r2SCAN+D3(BJ) gives Sn substituting for In (site 1 of 2) in In2AlAs3 [P63mc] (1 in 16) (remark: doubtful) a substitutional energy of 1.21 eV.